Calculated properties

C₂H₅(ads) → CH₃(ads) + CH₂(ads) on CoSi₂(111) with Si termination / harmonic transition-state theory on rev-vdW-DF2 (remark: this method missed its lab check on barriers) / log10(kf/s⁻¹) at 200 °C -5.2 / log10(kf/s⁻¹) at 300 °C -2.1 / log10(kf/s⁻¹) at 400 °C 0.1 / lg(k_rev/s⁻¹) at 300 °C, site-normalised, unit coverages -1.0
TiAl₃ (titanium trialuminide) (I4/mmm, no. 139), cleavage fracture on (110) planes, D022 structure / r²SCAN (remark: this method missed its lab check; may depend on the slab's thickness; r2SCAN probably overstates the clean faces' magnetism; leaves out plastic flow and lattice trapping) / minimum Griffith mode-I fracture toughness over crack-front directions 0.87 MPa m^0.5 / mode I critical stress intensity factor from the Griffith criterion, maximized over crack-front directions 0.95 MPa m^0.5
a vacancy of S beside a vacancy of S across the layer in free-standing monolayer SnS (puckered) / dielectric-dependent range-separated hybrid r2SCAN (remark: an unsure charge correction; such values missed their lab check) / (2+/1+) thermodynamic transition level above the valence band edge 1.01 eV / (2+/1+) thermodynamic transition level below the conduction band edge 2.07 eV / charge-state transition energy E(+2/+1) on the absolute vacuum scale -4.66 eV / (1-/2-) thermodynamic transition level above the valence band edge 2.18 eV / (1-/2-) thermodynamic transition level below the conduction band edge 0.90 eV / charge-state transition energy E(-1/-2) on the absolute vacuum scale -3.49 eV
Pt2Sn3 (P63/mmc), r2SCAN structure / PBEsol / G/A (ballistic) across (0001) 0.388 ×10¹⁵ S/m² / G/A (ballistic) across (101̄0) 0.571 ×10¹⁵ S/m² / G/A (ballistic) across (112̄0) 0.587 ×10¹⁵ S/m² / G/A (ballistic) across (101̄1) 0.558 ×10¹⁵ S/m²